Computed values

Calculations on AlGeTe3 (Cmc21) with rev-vdW-DF2 yield a volume of 30.4 Å³/atom. Calculations on a neutral lanthanum-on-palladium antisite defect (site 1 of 3) in La2PtPd5 (Pbam) (32-atom supercell, referenced to the pure elements) with DFT-r2SCAN yield a formation energy of 1.34 eV. Calculations on palladium substituting for platinum in Nb7Pt (R-3m) (site fraction 1/4) with r2SCAN-L (remark: doubtful: it includes the strain energy of another functional's geometry) yield a substitution energy of 0.96 eV. With DFT-r2SCAN, we obtain for a neutral niobium-on-cobalt antisite defect (site 6 of 6) in Nb3MoCo8 (Cm) (36-atom simulation cell) a density of states within about 0.4 eV of the Fermi level of 1.317 states/eV per atom.